PET-MAD-S 1.6 (machine-learned potential) gives InGa2P2As (space group I-4m2, no. 119) (under an applied pressure of 1 GPa) a lowest zone-centre optic mode frequency (negative when imaginary) of 73.09 cm⁻¹, a mean phonon thermal conductivity κph at a temperature of 300 K of 32.15 W/m·K, a lattice thermal conductivity perpendicular to the c axis at 300 K of 35.07 W/m·K and an isotopically pure lattice thermal conductivity κ_pure at 300 K, averaged over x, y and z of 32.78 W/m·K. r2SCAN+D3(BJ) predicts that HfSnO4 (space group C2/m, no. 12) has a lowest zone-centre optic mode frequency (negative when imaginary) of 78.38 cm⁻¹. DFT (r2SCAN) gives Cd2HgSSe2 (space group P3m1, no. 156) a lowest zone-centre optic mode frequency (negative when imaginary) of 23.11 cm⁻¹. Experiment gives MgGa2O4 (spinel, Fd-3m) a thermal conductivity of 16.26 W/(m K) (single crystal, 298 K). DFT (r2SCAN) predicts that MgGa2O4 (space group R3m) has a lowest zone-centre optic mode frequency (negative when imaginary) of 133.6 cm⁻¹ and a c-axis κ_lat at 300 K of 19.17 W/m·K.